First-principles data

| crystal | space group | system | theory | electron mass in HSE06, in the lightest direction [mₑ] | electron mass in HSE06, in the heaviest direction [mₑ] | assured density-of-states mass of the electrons in HSE06 [mₑ] | complexity factor of the electrons in HSE06 | assured complexity factor of the electrons in HSE06 | least vertical distance from the electrons' band to the next, near its edge, in HSE06 [eV] |
|---|---|---|---|---|---|---|---|---|---|
| Sr2Zn3O5 | Amm2 | carriers: both | HSE06 hybrid DFT | 0.32 | 0.40 | 0.35 | 1 | 1 | 2.72 |